Calculated properties

| compound | case | functional | remark | result |
|---|---|---|---|---|
| aqueous cleavage of the Si-Si bond of SiH(OH)-SiH2 in the ring SiH(OH)(SiH2)4 (a cluster model of amorphous silicon) by HF2⁻ | 3 further explicit waters, etchant at 1 mol/L, associative path | ωB97M-V/SMD//B3LYP-D4 | this method missed its lab check; the change with temperature is unreliable | overall free-energy barrier ΔG‡ (80 °C, largest climb from the reactants or any earlier minimum) 58.4 kJ/mol; log10(k_Eyring/s⁻¹) per bond at 80 °C with 1 mol/L etchant 4.2 |
| Si-Si cleavage by OH⁻(aq) in SiGe modeled as the SiH2(OH)-Si(GeH3)3 cluster | 3 further explicit waters, etchant at 1 mol/L, associative path | ωB97M-V/SMD//B3LYP-D4 | this method missed its lab check; the change with temperature is unreliable | overall free-energy barrier ΔG‡ (80 °C, largest climb from the reactants or any earlier minimum) 52.1 kJ/mol; log10(k_Eyring/s⁻¹) per bond at 80 °C with 1 mol/L etchant 5.2 |
| oxidative attack of H2O2 together with HF on the Si–Si bond of the silicon model cluster Si(OH)3-SiH3 in water | 3 further explicit waters, etchant at 1 mol/L, its parts already together, multistep oxidation | ωB97M-V/SMD//B3LYP-D4 | this method missed its lab check; the change with temperature is unreliable | overall free-energy barrier ΔG‡ (80 °C, largest climb from the reactants or any earlier minimum) 109.5 kJ/mol; log10 k (Eyring, per bond, k in s⁻¹, 80 °C, 1 M preassociated etchant) -3.3 |
| Ga–O bond cleavage in Ga(OH)2(H2O)-OGa(OH)2(H2O) (Ga2O3 cluster model) by HO2⁻ in aqueous solution with the anion's O–O bond left intact | 3 further explicit waters, etchant at 1 mol/L, a path on which the metal first binds the new group | ωB97M-V/SMD//B3LYP-D4 | this method missed its lab check; the change with temperature is unreliable; the metal has fewer neighbors than in many solids, so may react far more easily than its film; the metal may hold too few waters; ωB97M-V's barriers on metals are below measured ones; forms with a further bridge, which can be much lower, were left out | overall free-energy barrier ΔG‡ (80 °C, largest climb from the reactants or any earlier minimum) 42.6 kJ/mol; log10(k_Eyring/s⁻¹) per bond at 80 °C with 1 mol/L etchant 6.6 |
| aqueous cleavage of the Sc-N bond of Sc(OH)2(H2O)-NHSc(OH)2(H2O) (a cluster model of ScN) by H2O2 (keeping its O-O bond) | 3 further explicit waters, etchant at 1 mol/L, a path on which the metal first binds the new group | ωB97M-V/SMD//B3LYP-D4 | this method missed its lab check; the change with temperature is unreliable; the metal has fewer neighbors than in many solids, so may react far more easily than its film; the metal may hold too few waters; ωB97M-V's barriers on metals are below measured ones; forms with a further bridge, which can be much lower, were left out | overall free-energy barrier ΔG‡ (80 °C, largest climb from the reactants or any earlier minimum) 60.1 kJ/mol; log10(k_Eyring/s⁻¹) per bond at 80 °C with 1 mol/L etchant 4.0 |
| neutral Ge–Si bond hydrolysis in Ge(SiH3)F2–SiH3 (SiGe cluster model) in water | 3 further explicit waters, in pure water, direct path with no adduct | ωB97M-V/SMD//B3LYP-D4 | this method missed its lab check; the change with temperature is unreliable; ωB97M-V's barriers for Ge and SiGe are far above those from measured etch rates | overall free-energy barrier ΔG‡ (80 °C, largest climb from the reactants or any earlier minimum) 169.9 kJ/mol; log10 of the Eyring rate constant per bond (s⁻¹) in pure water at 80 °C -12.3; overall free-energy barrier ΔG‡ (160 °C, largest climb from the reactants or any earlier minimum) 183.1 kJ/mol; log10 of the Eyring rate constant per bond (s⁻¹) in pure water at 160 °C -9.1 |
| Si–O bond-breaking reaction with two HF in aqueous etching of SiO2, modeled by the Si(OH)2F-OSiH3 cluster | 3 further explicit waters, etchant at 1 mol/L, its parts already together, associative path | ωB97M-V/SMD//B3LYP-D4 | this method missed its lab check; the change with temperature is unreliable | overall free-energy barrier ΔG‡ (80 °C, largest climb from the reactants or any earlier minimum) 58.4 kJ/mol; log10 k (Eyring, per bond, k in s⁻¹, 80 °C, 1 M preassociated etchant) 4.2 |
| Zr–N bond scission by HF(aq) in the Zr(OH)3-NH2 cluster model of an oxidized Zr nitride surface | 3 further explicit waters, etchant at 1 mol/L, a path on which the metal first binds the new group | ωB97M-V/SMD//B3LYP-D4 | this method missed its lab check; the change with temperature is unreliable; the metal has fewer neighbors than in many solids, so may react far more easily than its film; the metal may hold too few waters; ωB97M-V's barriers on metals are below measured ones | overall free-energy barrier ΔG‡ (80 °C, largest climb from the reactants or any earlier minimum) 50.1 kJ/mol; log10(k_Eyring/s⁻¹) per bond at 80 °C with 1 mol/L etchant 5.5 |
| the aqueous cleavage of the Ga-As bond of GaCl2(H2O)-AsH2 (a cluster model of GaAs) by H3PO4 | 3 further explicit waters, etchant at 1 mol/L, a path on which the metal first binds the new group | ωB97M-V/SMD//B3LYP-D4 | this method missed its lab check; the change with temperature is unreliable; the metal has fewer neighbors than in many solids, so may react far more easily than its film; the metal may hold too few waters; ωB97M-V's barriers on metals are below measured ones | overall free-energy barrier ΔG‡ (80 °C, largest climb from the reactants or any earlier minimum) 59.2 kJ/mol; log10(k_Eyring/s⁻¹) per bond at 80 °C with 1 mol/L etchant 4.1; overall free-energy barrier ΔG‡ (160 °C, largest climb from the reactants or any earlier minimum) 73.8 kJ/mol; log10(k_Eyring/s⁻¹) per bond at 160 °C with 1 mol/L etchant 4.1 |
| aqueous H2O2 etch step on an oxidized Hf nitride surface (cluster Hf(OH)3-NHHf(OH)3, Hf-N bond broken, O-O bond kept) | 3 further explicit waters, etchant at 1 mol/L, a path on which the metal first binds the new group | ωB97M-V/SMD//B3LYP-D4 | this method missed its lab check; the change with temperature is unreliable; the metal has fewer neighbors than in many solids, so may react far more easily than its film; the metal may hold too few waters; ωB97M-V's barriers on metals are below measured ones; forms with a further bridge, which can be much lower, were left out | overall free-energy barrier ΔG‡ (80 °C, largest climb from the reactants or any earlier minimum) 61.9 kJ/mol; log10(k_Eyring/s⁻¹) per bond at 80 °C with 1 mol/L etchant 3.7 |
| aqueous-phase Si–H bond breaking induced by F⁻ in the Si(SiH3)(OH)2–H cluster representing Si | 3 further explicit waters, etchant at 1 mol/L, associative path | ωB97M-V/SMD//B3LYP-D4 | this method missed its lab check; the change with temperature is unreliable | overall free-energy barrier ΔG‡ (80 °C, largest climb from the reactants or any earlier minimum) 79.8 kJ/mol; log10(k_Eyring/s⁻¹) per bond at 80 °C with 1 mol/L etchant 1.1 |
| aqueous cleavage of the B-O bond of [B(OH)3-OSiH3]⁻ (a cluster model of borosilicate glass) by H3PO4 | 3 further explicit waters, etchant at 1 mol/L, dissociative path | ωB97M-V/SMD//B3LYP-D4 | this method missed its lab check; the change with temperature is unreliable | overall free-energy barrier ΔG‡ (80 °C, largest climb from the reactants or any earlier minimum) 36.8 kJ/mol; log10(k_Eyring/s⁻¹) per bond at 80 °C with 1 mol/L etchant 7.4; overall free-energy barrier ΔG‡ (160 °C, largest climb from the reactants or any earlier minimum) 38.2 kJ/mol; log10(k_Eyring/s⁻¹) per bond at 160 °C with 1 mol/L etchant 8.4 |
| Ge–F bond cleavage in Ge(OH)3-F by HCl in aqueous solution | 3 further explicit waters, etchant at 1 mol/L, its parts already together, associative path | ωB97M-V/SMD//B3LYP-D4 | this method missed its lab check; the change with temperature is unreliable | overall free-energy barrier ΔG‡ (80 °C, largest climb from the reactants or any earlier minimum) 38.9 kJ/mol; log10 k (Eyring, per bond, k in s⁻¹, 80 °C, 1 M preassociated etchant) 7.1 |
| acidic Si–C hydrolysis (cluster: SiF3-CH3, model for: low-k SiCOH, etchant: aq. H3O⁺) | no further explicit waters, etchant at 1 mol/L, direct path with no adduct | ωB97M-V/SMD//B3LYP-D4 | this method missed its lab check; the change with temperature is unreliable; with so few waters the separated reactants lie too high, so the etchant seems too reactive | overall free-energy barrier ΔG‡ (80 °C, largest climb from the reactants or any earlier minimum) 195.2 kJ/mol; log10(k_Eyring/s⁻¹) per bond at 80 °C with 1 mol/L etchant -16.0; overall free-energy barrier ΔG‡ (160 °C, largest climb from the reactants or any earlier minimum) 204.5 kJ/mol; log10(k_Eyring/s⁻¹) per bond at 160 °C with 1 mol/L etchant -11.7 |
| aqueous scission of the yttrium–oxygen bond in Y(OH)2(H2O)-OY(OH)2(H2O) (a molecular model for Y2O3) by HF in the presence of H3O⁺ | 3 further explicit waters, etchant at 1 mol/L, its parts already together, a path on which the metal first binds the new group | ωB97M-V/SMD//B3LYP-D4 | this method missed its lab check; the change with temperature is unreliable; rough, as its top isn't a saddle; the metal has fewer neighbors than in many solids, so may react far more easily than its film; the metal may hold too few waters; ωB97M-V's barriers on metals are below measured ones; forms with a further bridge, which can be much lower, were left out | overall free-energy barrier ΔG‡ (80 °C, largest climb from the reactants or any earlier minimum) 40.5 kJ/mol; log10 k (Eyring, per bond, k in s⁻¹, 80 °C, 1 M preassociated etchant) 6.9 |
| aqueous Si–N cleavage in a silicon nitride cluster model (ring Si(OH)2NH(SiH2NH)2, site Si(OH)2-NH, etchant H3PO4) | 3 further explicit waters, etchant at 1 mol/L, associative path | ωB97M-V/SMD//B3LYP-D4 | this method missed its lab check; the change with temperature is unreliable; ωB97M-V's Si-N barriers are far below those from measured etch rates | overall free-energy barrier ΔG‡ (80 °C, largest climb from the reactants or any earlier minimum) 42.5 kJ/mol; log10(k_Eyring/s⁻¹) per bond at 80 °C with 1 mol/L etchant 6.6; overall free-energy barrier ΔG‡ (160 °C, largest climb from the reactants or any earlier minimum) 60.4 kJ/mol; log10(k_Eyring/s⁻¹) per bond at 160 °C with 1 mol/L etchant 5.7 |
| silicon nitride wet-etch step in which aqueous H3O⁺ breaks the Si-N bond of the model cluster Si(OH)3-NH2 by acid hydrolysis | 6 further explicit waters, etchant at 1 mol/L, associative path | ωB97M-V/SMD//B3LYP-D4 | this method missed its lab check; the change with temperature is unreliable; ωB97M-V's Si-N barriers are far below those from measured etch rates | overall free-energy barrier ΔG‡ (80 °C, largest climb from the reactants or any earlier minimum) 25.3 kJ/mol; log10(k_Eyring/s⁻¹) per bond at 80 °C with 1 mol/L etchant 9.1; overall free-energy barrier ΔG‡ (160 °C, largest climb from the reactants or any earlier minimum) 34.2 kJ/mol; log10(k_Eyring/s⁻¹) per bond at 160 °C with 1 mol/L etchant 8.8 |
| aqueous oxidation of the Si-Si bond of Si(GeH3)(SiH3)(OH)-SiH3 (a cluster model of SiGe) by HO2⁻ | 3 further explicit waters, etchant at 1 mol/L, multistep oxidation | ωB97M-V/SMD//B3LYP-D4 | this method missed its lab check; the change with temperature is unreliable | overall free-energy barrier ΔG‡ (80 °C, largest climb from the reactants or any earlier minimum) 33.6 kJ/mol; log10(k_Eyring/s⁻¹) per bond at 80 °C with 1 mol/L etchant 7.9 |
| aqueous-phase Ge-O bond scission by H3PO4 in the SiGe oxide model cluster Ge(OH)3-OSiH3 | 3 further explicit waters, etchant at 1 mol/L, associative path | ωB97M-V/SMD//B3LYP-D4 | this method missed its lab check; the change with temperature is unreliable | overall free-energy barrier ΔG‡ (80 °C, largest climb from the reactants or any earlier minimum) 52.4 kJ/mol; log10(k_Eyring/s⁻¹) per bond at 80 °C with 1 mol/L etchant 5.1; overall free-energy barrier ΔG‡ (160 °C, largest climb from the reactants or any earlier minimum) 71.8 kJ/mol; log10(k_Eyring/s⁻¹) per bond at 160 °C with 1 mol/L etchant 4.3 |
| SiF3-OSi(OH)3 + OH⁻ + N(CH3)4⁺ reaction (aqueous, Si-O cleavage, SiO2 cluster model) | 3 further explicit waters, etchant at 1 mol/L, its parts already together, associative path | ωB97M-V/SMD//B3LYP-D4 | this method missed its lab check; the change with temperature is unreliable | overall free-energy barrier ΔG‡ (80 °C, largest climb from the reactants or any earlier minimum) 71.7 kJ/mol; log10 k (Eyring, per bond, k in s⁻¹, 80 °C, 1 M preassociated etchant) 2.3 |
| F⁻-induced Si–O bond scission in the SiO2 model cluster Si(OSiH3)2(OCH3)-OSiH3 in water | 3 further explicit waters, etchant at 1 mol/L, associative path | ωB97M-V/SMD//B3LYP-D4 | this method missed its lab check; the change with temperature is unreliable | overall free-energy barrier ΔG‡ (80 °C, largest climb from the reactants or any earlier minimum) 90.8 kJ/mol; log10(k_Eyring/s⁻¹) per bond at 80 °C with 1 mol/L etchant -0.6 |
| aqueous cleavage of the Si-O bond of Si(CH3)3-OSi(OH)3 (a cluster model of a silylated oxide or low-k film) by water (helped by ethylenediamine) | 3 further explicit waters, etchant at 1 mol/L, associative path | ωB97M-V/SMD//B3LYP-D4 | this method missed its lab check; the change with temperature is unreliable | overall free-energy barrier ΔG‡ (80 °C, largest climb from the reactants or any earlier minimum) 100.1 kJ/mol; log10(k_Eyring/s⁻¹) per bond at 80 °C with 1 mol/L etchant -1.9 |
| aqueous-phase reaction of the [GeF4-F]⁻ anion with water to break the Ge-F bond | 3 further explicit waters, in pure water, associative path | ωB97M-V/SMD//B3LYP-D4 | this method missed its lab check; the change with temperature is unreliable | overall free-energy barrier ΔG‡ (80 °C, largest climb from the reactants or any earlier minimum) 62.4 kJ/mol; log10 of the Eyring rate constant per bond (s⁻¹) in pure water at 80 °C 3.6; overall free-energy barrier ΔG‡ (160 °C, largest climb from the reactants or any earlier minimum) 63.8 kJ/mol; log10 of the Eyring rate constant per bond (s⁻¹) in pure water at 160 °C 5.3 |
| HF2⁻-mediated Si–Sn bond scission in the SiGeSn model cluster SiH2(OH)-SnH3 in water | 3 further explicit waters, etchant at 1 mol/L, direct path with no adduct | ωB97M-V/SMD//B3LYP-D4 | this method missed its lab check; the change with temperature is unreliable | overall free-energy barrier ΔG‡ (80 °C, largest climb from the reactants or any earlier minimum) 67.8 kJ/mol; log10(k_Eyring/s⁻¹) per bond at 80 °C with 1 mol/L etchant 2.8 |